| compound | space group | method | result |
|---|---|---|---|
| BaMg5Sn2 | Immm | r²SCAN | average Bader charge of Mg 0.99 e |
| Sc₅MgRh₄ | No. 123 | r²SCAN | average Bader charge of Mg -0.16 e |
| CaCrPa₂O₈ | No. 65 | r²SCAN | average Bader charge of Ca 1.62 e; average Bader charge of Cr 2.12 e; average Bader charge of Pa 2.97 e; average Bader charge of O -1.21 e |
| Ba₄Pt | No. 64 | r²SCAN+rVV10 | average Bader charge of Ba 0.51 e; average Bader charge of Pt -2.05 e |
| Mn₄Al₁₁ | No. 2 | r²SCAN | average Bader charge of Al 0.90 e |
| Ba₂Mg₆RhZn | No. 166 | r²SCAN | average Bader charge of Ba 1.07 e; average Bader charge of Mg 1.03 e; average Bader charge of Rh -4.70 e; average Bader charge of Zn -3.61 e |
| CrCo2Pt9 | P4/mmm | r²SCAN | average Bader charge of Cr 1.18 e; average Bader charge of Co 0.78 e; average Bader charge of Pt -0.30 e |
| CaLa₂Au₂ | No. 127 | r²SCAN | average Bader charge of Ca 0.98 e |
| LiPb₂CeSe₄ | No. 10 | r²SCAN+rVV10 | average Bader charge of Li 0.91 e; average Bader charge of Pb 0.96 e; average Bader charge of Ce 1.77 e; average Bader charge of Se -1.15 e |
| Ni₃Mn₂V(PO₄)₆ | No. 1 | r²SCAN+U | average Bader charge of Ni 1.51 e; average Bader charge of Mn 1.92 e; average Bader charge of V 2.43 e; average Bader charge of P 3.88 e; average Bader charge of O -1.42 e |
| Sr₅Zn | No. 12 | r²SCAN | average Bader charge of Sr 0.43 e; average Bader charge of Zn -2.13 e |
| K₄Cu₃PdF₁₂ | No. 131 | r²SCAN+U | average Bader charge of K 0.90 e; average Bader charge of Cu 1.43 e; average Bader charge of Pd 1.31 e; average Bader charge of F -0.77 e |
| CaCuRhO4 | C2/c | r²SCAN+U | average Bader charge of Ca 1.60 e; average Bader charge of Cu 1.13 e; average Bader charge of Rh 1.57 e; average Bader charge of O -1.08 e |
| CrNp8S17 | C2/m | r²SCAN | average Bader charge of Cr 1.42 e; average Bader charge of Np 2.04 e; average Bader charge of S -1.05 e |
| Ba₂Sr₃Ag₂ | No. 12 | r²SCAN | average Bader charge of Ba 0.75 e; average Bader charge of Sr 0.76 e; average Bader charge of Ag -1.90 e |
| NiPd₁₂In₃ | No. 123 | r²SCAN | average Bader charge of Ni 0.40 e; average Bader charge of Pd -0.25 e; average Bader charge of In 0.85 e |
| La₃Au₂ | No. 12 | r²SCAN | average Bader charge of La 1.10 e; average Bader charge of Au -1.66 e |
| La₃YMg | No. 12 | r²SCAN | average Bader charge of Y 0.28 e |
| Fe2CrSi | Fm-3m | r²SCAN | average Bader charge of Si -0.02 e |
| WAl₅ | No. 167 | r²SCAN | average Bader charge of W -4.29 e; average Bader charge of Al 0.86 e |
| Rb₃AcNp₂Te₆ | No. 12 | r²SCAN+rVV10 | average Bader charge of Rb 0.78 e; average Bader charge of Ac 1.91 e; average Bader charge of Np 1.70 e; average Bader charge of Te -1.28 e |
| C₁₂H₁₂CoN₄O₄ | No. 15 | r²SCAN+rVV10 | average Bader charge of Co 1.40 e; average Bader charge of O -1.25 e; average Bader charge of N -1.33 e |
| Ce₂NiS₄ | No. 11 | r²SCAN | average Bader charge of Ce 1.88 e; average Bader charge of Ni 0.43 e; average Bader charge of S -1.05 e |
| Ba₃Al₂SnSi | No. 44 | r²SCAN | average Bader charge of Al 0.30 e |
| LuNpON | No. 51 | r²SCAN | average Bader charge of Lu 1.92 e; average Bader charge of Np 1.43 e; average Bader charge of O -1.46 e; average Bader charge of N -1.88 e |
| MnRuAl₁₂ | No. 38 | r²SCAN | average Bader charge of Mn -4.42 e |
| LaY₂Bi₂ | No. 127 | r²SCAN+rVV10 | average Bader charge of La 0.78 e; average Bader charge of Y 1.42 e; average Bader charge of Bi -1.81 e |
| Pu2N2Se | P-3m1 | r²SCAN | average Bader charge of Pu 2.01 e; average Bader charge of N -1.47 e; average Bader charge of Se -1.08 e |
| LaCeCu₂O₂S₂ | No. 99 | r²SCAN | average Bader charge of La 2.04 e; average Bader charge of Ce 2.02 e; average Bader charge of Cu 0.43 e; average Bader charge of O -1.32 e; average Bader charge of S -1.14 e |
| RbHgRuBr₆ | No. 149 | r²SCAN+rVV10 | average Bader charge of Rb 0.86 e; average Bader charge of Hg 0.75 e; average Bader charge of Ru 0.98 e; average Bader charge of Br -0.43 e |
| Rb₃Ag₂CuCl₈ | No. 12 | r²SCAN+U+rVV10 | average Bader charge of Rb 0.87 e; average Bader charge of Ag 0.65 e; average Bader charge of Cu 0.92 e; average Bader charge of Cl -0.60 e |
| ZrTi₅ | No. 189 | r²SCAN | average Bader charge of Zr -0.32 e; average Bader charge of Ti 0.12 e |